Calculations on monoclinic Li5TaO5 in C2/m (uniaxial [100] strain of +1.6%) with GW (G0W0 from PBE) yield a theoretical E_g of 5.72 eV.

Calculations on orthorhombic ScSbO4 in Cmmm ([001], [010] shear strain component = +3.6%) with LDA yield a theoretical E_g of 1.31 eV.

Calculations on hexagonal LaOs3Si2 in P6/mmm (uniaxial [11-20] strain of +2%) with PW91 yield a theoretical E_g of 0.00 eV.

With RPBE, we obtain for monoclinic AgCu2Ge in Pm (uniaxial [010] strain of -1.5%) a theoretical E_g of 0.00 eV.